First-principles data

| crystal | space group | system | functional | remark | result |
|---|---|---|---|---|---|
| ZnHg3S4 | P-43m | - | DFT-PBEsol | - | volume 24 Å³/atom |
| Zr₂Se₃Te | P3m1 | - | rVV10 | without LO-TO splitting | maximum zone-center phonon frequency (no LO-TO splitting) 239 cm-1 |
| Al₆ZnMg₂ | C2/m | - | r2SCAN+SOC | - | density of states N(E) averaged over approximately E_F ± 0.2 eV 0.325 states/eV per atom |
| stannite SnMnCu₂Se₄ | - | (001) in-plane biaxial strain of -1% | DFT-r2SCAN | - | minimum optical phonon frequency ω_min at the Γ point (imaginary modes negative) 54.24 cm-1 |